Computed values

Be₃Ca₂N₃F [Cmce]; HSE; magnetic moment 0.0 μB per atom
LiSbP₂S₆ [R3]; r²SCAN; magnetic moment 0.0 μB per atom
SnSe (tin monoselenide) [R3m]; r2SCAN+rVV10; magnetic moment 0.0 μB per atom
NiTcSc₂ [Fm-3m]; r2SCAN+rVV10; magnetic moment 0.0 μB per atom
Al₃RuMn₅B₆ [Amm2]; r²SCAN; magnetic moment 0.0 μB per atom
AuY₈P₃S₄ [R-3m]; r²SCAN; magnetic moment 0.0 μB per atom
Ca₂ReO₈As [C2]; r²SCAN; magnetic moment 0.0 μB per atom
SnLi₂Cs₂O₄ [P-1]; HSE; magnetic moment 0.0 μB per atom
Sb₂Se [P-3m1]; rev-vdW-DF2; magnetic moment 0.0 μB per atom
InC₃Br [R-3m]; rev-vdW-DF2; magnetic moment 0.0 μB per atom
Sc₃SeS₂ [Fddd]; r²SCAN; magnetic moment 0.0 μB per atom
Ge₄O₃Se₅ [P2]; r²SCAN; magnetic moment 0.0 μB per atom
Ca3Ta2O8 [I41/a]; r²SCAN; magnetic moment 0.0 μB per atom
Na2PdC4 [C2/m]; HSE; magnetic moment 0.0 μB per atom
Ti₄ScC₄O [I4/m]; r²SCAN; magnetic moment 0.0 μB per atom
Mn5Ni2Bi4 [F-43m]; r²SCAN; magnetic moment 2.0 μB per atom
Tl₂O (thallium(I) oxide) [R-3m]; r²SCAN; magnetic moment 0.0 μB per atom
In₅CdS₈ [F-43m]; r2SCAN+rVV10; magnetic moment 0.0 μB per atom
InC3Te [R-3m]; rev-vdW-DF2; magnetic moment 0.0 μB per atom
VHfBiO₆ [P2₁2₁2]; r²SCAN; magnetic moment 0.0 μB per atom
Cu₂CaO₂ [I4₁/amd]; r2SCAN+U; magnetic moment 0.0 μB per atom
gamma-magnesium hydride; HSE; magnetic moment 0.0 μB per atom
Mo₂WSb₄AsTe₂ [I4/mmm]; r2SCAN+rVV10; magnetic moment 0.0 μB per atom
Hf₂Sc₂C₂NCl₂ [P-3m1]; r²SCAN; magnetic moment 0.0 μB per atom
Ta₃Y₂SmO₁₂ [C2/c]; r²SCAN (remark: 4f moments left out); magnetic moment 0.0 μB per atom
Bi₂Ga₃InNa₄Sb₁₄ [Pm]; r2SCAN+rVV10; magnetic moment 0.0 μB per atom
La2B8O15 [P2/c]; r²SCAN; magnetic moment 0.0 μB per atom
ScAl₂V₈B₁₁O₃₃ [R32]; r²SCAN (remark: the magnetic order is undecided); magnetic moment 0.3 μB per atom
Hf₇CeO₁₆ [P-1]; r²SCAN; magnetic moment 0.0 μB per atom
Zn2SnP2Te [I-4m2]; r²SCAN; magnetic moment 0.0 μB per atom
HgCd2BeTe4 [Pmn21]; r2SCAN+rVV10; magnetic moment 0.0 μB per atom
Pd2BeB [Amm2]; GGA-PBEsol; magnetic moment 0.0 μB per atom